DFT results

Interstitial Si in beta-Si3N4 in P63/m (net spin 1 μB at charge +1 and 0 μB at charge 0) was studied in HISS + one-dimensional multiphonon theory with HSE06 coupling (remark: the spin is unsure; other routes probably dominate; depends on where the coupling is taken; such values missed their lab check badly, and real capture can be far faster), where its direct NMP electron capture cross section, 300 K, charge state +1 equals 5e-21 cm².
the first intermediate in the aqueous cleavage of the Si-O bond of Si(OSiH3)F2-OSiH3 (a cluster model of SiO2) by H2SO4 (3 further explicit waters, etchant at 1 mol/L, its parts already together, associative path; at this point: adduct) was studied in B3LYP-D4/C-PCM, where its internuclear distance of the scissile Si–O bond to the leaving group equals 1.634 angstrom.
Within HSE06 on r²SCAN geometries, an O atom (bonded to 2 In and 1 Zn; 3.94 Å from the defect) at interstitial H (charge -1; as H on metal; nearest metals In at 1.8 Å, Zn at 2.1 Å, In at 2.8 Å, Ga at 3.1 Å and Zn at 3.3 Å) in a-InGaZnO4 (cooling rate 270 K/ps) (remark: such values missed their lab check; a learned potential made the glass; usually not the lowest form at this charge; includes a lasting rearrangement of the glass) is found to have a ¹⁷O quadrupole coupling C_Q (eQV_zz/h) of 5.49 MHz.
Within a mean-field microkinetic model on optB88-vdW//rev-vdW-DF2 (worse than guessing on published processes), thermal ALD of Ru on Ru(0001) from Ru(CH2CHCH2)2(cod), then CH3CH2I, then H2 (doses: 10 Pa for 2 s then 100 Pa for 10 s then 100 Pa for 10 s, with 5 s purges, cod: 1,5-cyclooctadiene) (remark: this model missed its lab check; the model has no sink for the precursor's carbon, so any that stays limits growth; self-limited growth, with solid C favoured) is found to have a net growth per cycle (GPC) of Ru at 400 °C of 0.17 atoms/nm².
Within ωB97X-D3(BJ), the transition state of the gas-phase protolysis Ir(EtCp)(cod) + HCl → Ir(cod)Cl + EtCpH (singlet path; EtCpH: 1-ethylcyclopentadiene, cod: 1,5-cyclooctadiene) is found to have a magnitude of ν_imag of 310 1/cm and a total Hirshfeld charge of the reactant 1 fragment of 0.51 e.
H2 adsorbed on bare tetragonal W2N(001), of the β-Mo2N type (1.46 nm² cell) was studied in r²SCAN+rVV10 (remark: the adsorbed molecule has a nearly broken bond; the slab has a lower form), where its closest approach of the molecule's H to any surface W atom equals 1.84 angstrom, its largest relative increase in intramolecular H–H bond length on adsorption equals 24 % and its net molecular charge in the adsorbed state (Bader partitioning) equals -0.23 e.
a vacancy of Mo beside O on S's site in free-standing monolayer 2H-MoS2 was studied in r²SCAN+rVV10 (remark: a lower bound, as the guest's own compounds aren't counted; not checked against measurements), where its formation energy of the neutral defect under Mo-rich conditions, with μ_O referenced to O2 gas equals 4.42 eV and its formation energy of the neutral defect under S-rich conditions, with μ_O referenced to O2 gas equals 3.03 eV.
Within scalar-relativistic r²SCAN, an isolated neutral Si–Sr atom pair (lowest electronic state found) is found to have an energy difference ΔE between the second-lowest and lowest electronic configurations found at a separation of 1.8 Å of 0.89 eV, an energy difference ΔE between the second-lowest and lowest electronic configurations found at a separation of 2 Å of 0.15 eV, an energy difference ΔE between the second-lowest and lowest electronic configurations found at a separation of 2.2 Å of 0.40 eV, an energy difference ΔE between the second-lowest and lowest electronic configurations found at a separation of 2.4 Å of 0.17 eV and an energy difference ΔE between the second-lowest and lowest electronic configurations found at a separation of 2.6 Å of 0.27 eV.
Cu migration by the vacancy mechanism in TiC in Fm-3m (on C's site, paired with a vacancy of C, rich limits set by the pure elements or spontaneous vacancies, ignoring other compounds) was studied in r2SCAN meta-GGA (remark: this method missed its lab check; diffusion in real samples may be far faster), where its Q with thermal equilibrium vacancies (Ti-rich limit) equals 2.61 eV and its Q with thermal equilibrium vacancies (C-rich limit) equals 3.41 eV.
Sn on In's site next to a vacancy of In in bixbyite In2O3 in Ia-3 (charge -1, spin 1/2, on the In site with 6 O at a mean 2.18 Å and the In site with 6 O at a mean 2.19 Å, about C1 symmetry, nucleus: In with 6 O at 2.08 to 2.28 Å, 2.28 Å from the atom with the most spin) was studied in HSE06 hybrid DFT (remark: this charge is never the stable one), where its indium-115 quadrupole coupling constant eQV_zz/h equals -114 MHz, its EFG asymmetry (Vxx − Vyy)/Vzz equals 0.44, its local spin population from Voronoi analysis equals -0.006 electrons, its spin-up minus spin-down s occupation in the atom's PAW sphere equals -0.005 electrons, its p-projected spin magnetization within the atom's PAW sphere equals -0.005 electrons and its atomic d spin population ρd (PAW sphere) equals 0.001 electrons.
Within ωB97M-V//r²SCAN+rVV10, the reaction C3H9OSi* + H* → C3H10OSi at a full inhibitor layer of chlorotrimethylsilane (bound by SiMe3Cl + H* → SiC3H9* + HCl; 2.5 per nm²) on amorphous HfO2 surface with an OH density of 6.7 nm⁻² (1.19 nm² cell) (remark: r2SCAN+rVV10 missed its lab check on layers' densities and losses; one patch of a glass that a learned potential made) is found to have a barrier height of 0.88 eV, an energy of reaction to the adsorbed products of 0.82 eV, a reaction energy after desorption of the gaseous product of 2.36 eV and a desorption energy of the gaseous by-product of 1.54 eV.
Within ωB97M-V//ωB97X-D3(BJ), the reactant complex of the gas-phase reaction Hf(N(CH3)2)4 + cyclo[NHSiH2NHSiH2] → Hf(cyclo[NSiH2NHSiH2])(N(CH3)2)3 + HN(CH3)2 (singlet; second reactant: a molecular model of a silazane ring of two Si; surface modeled: silicon nitride) (remark: not checked against measurements; a structure keeps a stray imaginary mode) is found to have an enthalpy change from the free reactants at 298 K of -80.3 kJ mol⁻¹.
The reaction Si-N + H2 → Si-H + H-N of one molecule with one Si-N bond in amorphous SiOCN with 11% H (modelled as Si40O40N18C10H14) (mean over 3 typical bonds) was studied in rev-vdW-DF2 on r²SCAN+rVV10 geometries (remark: the same calculation in r2SCAN+rVV10 missed its lab check on reaction energies; the glass is a bond-switching model; at some sites the attacked bond doesn't fully break), where its energy of reaction from the separated gas molecule and glass, negative when energetically favored equals 1.71 eV.
Within HSE06 hybrid DFT, a Re_W center in 2H-tungsten disulfide in No. 194 (remark: spin-orbit coupling matters here, and is left out; less sure for a partly filled d or f shell) is found to have a (0/+) level relative to the valence band maximum of 1.03 eV, a (0/+) level's depth below the conduction band minimum of 0.56 eV, a (−/0) level relative to the valence band maximum of 1.42 eV and a (−/0) level's depth below the conduction band minimum of 0.17 eV.
An O atom (bonded to 2 Si at 1.64 Å with an angle of 164°; 2.4 Å into the amorphous SiO2 from the Si/SiO2 interface at the channel's upper face) in a stack of HfO2/SiO2 on a (001)-oriented silicon substrate was studied in r²SCAN ΔSCF on HSE06 geometries (remark: atoms' shifts narrowly missed their lab check; one small model of the interface), where its O 1s core-electron binding-energy shift ΔEb against the interior average of the amorphous SiO2 on the top face of the channel equals 0.11 eV.
Within r²SCAN ΔSCF, a Hf atom (bonded to 5 O at 1.98 to 2.25 Å; 2.7 Å into the monoclinic HfO2(001) from the electrode's outer plane) in a stack of metal-insulator-metal stack (monoclinic HfO2(001), Ti3AlC(001) electrodes) (remark: atoms' shifts narrowly missed their lab check; one small model of the interface; the stack's own moments are left out; a final state screened by an electron from the metal, up to 1 eV under the poorly screened one; the oxide's binding energies are probably too high) is found to have a Hf 4f binding energy relative to gas-phase HfF4 (solid referenced to the Fermi level, gas to the vacuum level) of -9.16 eV.